Q: What does LAK with a full core hole on r2SCAN geometries give for an O atom (neighbours Zn at 1.96 Å (which has 4 O), In at 2.17 Å (5 O), In at 2.18 Å (6 O), In at 2.27 Å (5 O)) in amorphous InGaZnO4 of low density (4.75 g/cm³) (defect-free, quenched sample 8, 1 eV broadening, energy scale calibrated to ZnO's measured peak) (remark: such values missed their lab check; a learned potential made the glass)?
A: The oxygen K-edge XAS onset (0.25 Mb cross-section threshold) is 531.50 eV, the O K-edge XAS centroid (528–548 eV) is 538.30 eV, the 1st peak energy in O K-XANES (of 3 peaks) is 533.1 eV, the energy of the 2nd of 3 peaks in the O K-edge XANES is 535.4 eV and the O K-edge XANES peak position (peak 3 of 3) is 537.1 eV.

Q: What does r2SCAN with a full core hole give for an O atom (neighbours Ga at 1.87 Å (which has 4 O), Ga at 1.88 Å (4 O), Ga at 1.91 Å (4 O)) in non-crystalline Ga-Zn oxide of metal composition Ga:Zn = 1:2 (defect-free, quenched sample 3, 1 eV broadening, energy scale calibrated to ZnO's measured peak) (remark: such values missed their lab check; a learned potential made the glass)?
A: The oxygen K-edge XAS onset (0.25 Mb cross-section threshold) is 533.28 eV, the O K-edge XAS centroid (528–548 eV) is 538.52 eV, the 1st peak energy in O K-XANES (of 2 peaks) is 536.1 eV and the energy of the 2nd of 2 peaks in the O K-edge XANES is 546.2 eV.

Task: estimate the r2SCAN with a full core hole result for an O atom (neighbours In at 1.99 Å (which has 5 O), In at 2.07 Å (5 O), In at 2.11 Å (5 O)) in non-crystalline In-Zn oxide of metal composition In:Zn = 5:1 (defect-free, quenched sample 2, 1 eV broadening, energy scale calibrated to ZnO's measured peak) (remark: such values missed their lab check; a learned potential made the glass).
Answer: oxygen K-edge XAS onset (0.25 Mb cross-section threshold) 531.37 eV, O K-edge XAS centroid (528–548 eV) 538.46 eV, 1st peak energy in O K-XANES (of 5 peaks) 533.2 eV, energy of the 2nd of 5 peaks in the O K-edge XANES 537.9 eV, O K-edge XANES peak position (peak 3 of 5) 540.3 eV and energy position of peak 4 of 5 in the O K-edge X-ray absorption near-edge structure 542.9 eV

Q: What does r2SCAN with a full core hole give for an O atom (neighbours Ga at 1.83 Å (which has 4 O), Ga at 1.87 Å (4 O), Zn at 2.07 Å (4 O)) in amorphous Ga-Zn oxide (Ga:Zn = 1:1) (defect-free, quenched sample 6, 1 eV broadening, energy scale calibrated to ZnO's measured peak) (remark: such values missed their lab check; a learned potential made the glass)?
A: The oxygen K-edge XAS onset (0.25 Mb cross-section threshold) is 532.72 eV, the O K-edge XAS centroid (528–548 eV) is 538.39 eV and the X-ray energy at which the O K-edge absorption has its only peak is 535.2 eV.

Task: estimate the r2SCAN with half a core hole result for an O atom (neighbours Zn at 1.92 Å (which has 4 O), Ga at 1.96 Å (5 O), Zn at 2.05 Å (4 O), Zn at 2.11 Å (4 O)) in non-crystalline Ga-Zn oxide of metal composition Ga:Zn = 1:5 (defect-free, quenched sample 6, 1 eV broadening, energy scale calibrated to ZnO's measured peak) (remark: such values missed their lab check; a learned potential made the glass).
Answer: oxygen K-edge XAS onset (0.25 Mb cross-section threshold) 532.31 eV, O K-edge XAS centroid (528–548 eV) 538.90 eV, 1st peak energy in O K-XANES (of 3 peaks) 536.0 eV, energy of the 2nd of 3 peaks in the O K-edge XANES 539.9 eV and O K-edge XANES peak position (peak 3 of 3) 546.1 eV

Q: What does r2SCAN with a full core hole give for an O atom (neighbours Ga at 1.92 Å (which has 6 O), Ga at 2.04 Å (5 O), In at 2.12 Å (6 O), In at 2.28 Å (6 O)) in amorphous indium gallium zinc oxide with an atomic ratio of In:Ga:Zn = 1:4:1 (defect-free, quenched sample 8, 1 eV broadening, energy scale calibrated to ZnO's measured peak) (remark: such values missed their lab check; a learned potential made the glass)?
A: The oxygen K-edge XAS onset (0.25 Mb cross-section threshold) is 532.60 eV, the O K-edge XAS centroid (528–548 eV) is 538.79 eV, the 1st peak energy in O K-XANES (of 3 peaks) is 534.3 eV, the energy of the 2nd of 3 peaks in the O K-edge XANES is 538.5 eV and the O K-edge XANES peak position (peak 3 of 3) is 540.4 eV.

Q: What does r2SCAN with half a core hole give for an O atom (of a hydroxyl; neighbours Ga at 1.89 Å (which has 4 O), Zn at 2.02 Å (4 O), Zn at 2.20 Å (5 O); H at 1.007 Å; 1.01 Å from the defect) at interstitial H (charge +1; as a hydroxyl; nearest metals Ga at 2.4 Å, Zn at 2.5 Å, Zn at 2.5 Å, Ga at 2.6 Å and Ga at 2.8 Å) in amorphous Ga-Zn oxide (Ga:Zn = 5:1) (1 eV broadening, energy scale calibrated to ZnO's measured peak) (remark: such values missed their lab check; a learned potential made the glass)?
A: The oxygen K-edge XAS onset (0.25 Mb cross-section threshold) is 534.51 eV, the O K-edge XAS centroid (528–548 eV) is 540.65 eV, the 1st peak energy in O K-XANES (of 3 peaks) is 536.2 eV, the energy of the 2nd of 3 peaks in the O K-edge XANES is 539.2 eV and the O K-edge XANES peak position (peak 3 of 3) is 541.2 eV.

Q: What does r2SCAN with half a core hole give for an O atom (neighbours Ga at 1.85 Å (which has 4 O), Ga at 1.86 Å (4 O), In at 2.21 Å (4 O)) in amorphous In-Ga oxide (In:Ga = 2:1) (defect-free, quenched sample 1, 1 eV broadening, energy scale calibrated to ZnO's measured peak) (remark: such values missed their lab check; a learned potential made the glass)?
A: The oxygen K-edge XAS onset (0.25 Mb cross-section threshold) is 532.53 eV, the O K-edge XAS centroid (528–548 eV) is 538.90 eV, the 1st peak energy in O K-XANES (of 3 peaks) is 535.2 eV, the energy of the 2nd of 3 peaks in the O K-edge XANES is 537.4 eV and the O K-edge XANES peak position (peak 3 of 3) is 544.5 eV.

Task: estimate the r2SCAN with half a core hole result for an O atom (neighbours Ga at 1.91 Å (which has 4 O), Zn at 1.94 Å (4 O), Zn at 1.99 Å (3 O), Zn at 2.13 Å (4 O); 2.28 Å from the defect) at an O vacancy (charge +2; the missing O was bonded to 1 Ga and 3 Zn; nearest metals Zn at 2.2 Å, Zn at 2.3 Å, Zn at 2.3 Å, Ga at 2.7 Å and Zn at 3.2 Å) in amorphous indium gallium zinc oxide with an atomic ratio of In:Ga:Zn = 1:1:2 (1 eV broadening, energy scale calibrated to ZnO's measured peak) (remark: such values missed their lab check; a learned potential made the glass).
Answer: oxygen K-edge XAS onset (0.25 Mb cross-section threshold) 532.07 eV, O K-edge XAS centroid (528–548 eV) 538.93 eV, 1st peak energy in O K-XANES (of 3 peaks) 535.8 eV, energy of the 2nd of 3 peaks in the O K-edge XANES 542.0 eV and O K-edge XANES peak position (peak 3 of 3) 546.6 eV

Q: What does LAK with a full core hole on r2SCAN geometries give for an O atom (neighbours Ga at 1.82 Å (which has 4 O), Ga at 1.89 Å (4 O), Ga at 2.12 Å (5 O); 2.59 Å from the defect) at an O vacancy (charge 0; the missing O was bonded to 3 Ga; nearest metals Ga at 1.4 Å, Ga at 1.7 Å, Ga at 2.1 Å, Ga at 3.1 Å and Ga at 3.6 Å) in non-crystalline In-Ga oxide of metal composition In:Ga = 1:5 (1 eV broadening, energy scale calibrated to ZnO's measured peak) (remark: such values missed their lab check; a learned potential made the glass)?
A: The oxygen K-edge XAS onset (0.25 Mb cross-section threshold) is 531.17 eV, the O K-edge XAS centroid (528–548 eV) is 539.02 eV, the 1st peak energy in O K-XANES (of 4 peaks) is 531.7 eV, the energy of the 2nd of 4 peaks in the O K-edge XANES is 534.6 eV, the O K-edge XANES peak position (peak 3 of 4) is 541.6 eV and the energy position of peak 4 of 4 in the O K-edge X-ray absorption near-edge structure is 544.0 eV.

Task: estimate the LAK with a full core hole on r2SCAN geometries result for an O atom (neighbours In at 2.08 Å (which has 5 O), In at 2.12 Å (6 O), In at 2.15 Å (6 O), In at 2.18 Å (6 O)) in amorphous indium gallium zinc oxide with an atomic ratio of In:Ga:Zn = 3:2:1 (defect-free, quenched sample 8, 1 eV broadening, energy scale calibrated to ZnO's measured peak) (remark: such values missed their lab check; a learned potential made the glass).
Answer: oxygen K-edge XAS onset (0.25 Mb cross-section threshold) 531.96 eV, O K-edge XAS centroid (528–548 eV) 538.69 eV, 1st peak energy in O K-XANES (of 4 peaks) 533.8 eV, energy of the 2nd of 4 peaks in the O K-edge XANES 536.3 eV, O K-edge XANES peak position (peak 3 of 4) 537.5 eV and energy position of peak 4 of 4 in the O K-edge X-ray absorption near-edge structure 542.2 eV

Task: estimate the r2SCAN with half a core hole result for an O atom (neighbours Ga at 1.82 Å (which has 5 O), Ga at 1.89 Å (5 O), Ga at 2.04 Å (5 O)) in non-crystalline In-Ga oxide of metal composition In:Ga = 1:2 (defect-free, quenched sample 3, 1 eV broadening, energy scale calibrated to ZnO's measured peak) (remark: such values missed their lab check; a learned potential made the glass).
Answer: oxygen K-edge XAS onset (0.25 Mb cross-section threshold) 533.02 eV, O K-edge XAS centroid (528–548 eV) 539.35 eV, 1st peak energy in O K-XANES (of 2 peaks) 535.2 eV and energy of the 2nd of 2 peaks in the O K-edge XANES 537.9 eV

Task: estimate the LAK with a full core hole on r2SCAN geometries result for an O atom (neighbours Ga at 1.79 Å (which has 4 O), In at 2.08 Å (5 O), In at 2.11 Å (6 O)) in amorphous indium gallium zinc oxide with an atomic ratio of In:Ga:Zn = 2:3:1 (defect-free, quenched sample 8, 1 eV broadening, energy scale calibrated to ZnO's measured peak) (remark: such values missed their lab check; a learned potential made the glass).
Answer: oxygen K-edge XAS onset (0.25 Mb cross-section threshold) 532.00 eV, O K-edge XAS centroid (528–548 eV) 538.43 eV, 1st peak energy in O K-XANES (of 3 peaks) 534.1 eV, energy of the 2nd of 3 peaks in the O K-edge XANES 537.6 eV and O K-edge XANES peak position (peak 3 of 3) 541.6 eV

Q: What does r2SCAN with a full core hole give for an O atom (neighbours Ga at 1.82 Å (which has 4 O), Ga at 1.89 Å (5 O), In at 2.25 Å (6 O)) in amorphous In-Ga-Zn oxide (In:Ga:Zn = 3:1:1) (defect-free, quenched sample 7, 1 eV broadening, energy scale calibrated to ZnO's measured peak) (remark: such values missed their lab check; a learned potential made the glass)?
A: The oxygen K-edge XAS onset (0.25 Mb cross-section threshold) is 532.18 eV, the O K-edge XAS centroid (528–548 eV) is 538.61 eV, the 1st peak energy in O K-XANES (of 3 peaks) is 534.3 eV, the energy of the 2nd of 3 peaks in the O K-edge XANES is 536.3 eV and the O K-edge XANES peak position (peak 3 of 3) is 538.3 eV.

Q: What does r2SCAN with half a core hole give for an O atom (neighbours Ga at 1.82 Å (which has 4 O), Ga at 1.89 Å (5 O), Zn at 2.09 Å (4 O)) in non-crystalline Ga-Zn oxide of metal composition Ga:Zn = 2:1 (defect-free, quenched sample 3, 1 eV broadening, energy scale calibrated to ZnO's measured peak) (remark: such values missed their lab check; a learned potential made the glass)?
A: The oxygen K-edge XAS onset (0.25 Mb cross-section threshold) is 532.21 eV, the O K-edge XAS centroid (528–548 eV) is 539.38 eV, the 1st peak energy in O K-XANES (of 4 peaks) is 534.5 eV, the energy of the 2nd of 4 peaks in the O K-edge XANES is 539.3 eV, the O K-edge XANES peak position (peak 3 of 4) is 542.6 eV and the energy position of peak 4 of 4 in the O K-edge X-ray absorption near-edge structure is 547.3 eV.

Task: estimate the r2SCAN with half a core hole result for an O atom (neighbours Zn at 1.97 Å (which has 4 O), Zn at 2.09 Å (5 O), In at 2.10 Å (5 O), In at 2.18 Å (6 O)) in amorphous indium gallium zinc oxide with an atomic ratio of In:Ga:Zn = 2:1:2 (defect-free, quenched sample 7, 1 eV broadening, energy scale calibrated to ZnO's measured peak) (remark: such values missed their lab check; a learned potential made the glass).
Answer: oxygen K-edge XAS onset (0.25 Mb cross-section threshold) 531.49 eV, O K-edge XAS centroid (528–548 eV) 538.73 eV, 1st peak energy in O K-XANES (of 2 peaks) 534.9 eV and energy of the 2nd of 2 peaks in the O K-edge XANES 541.7 eV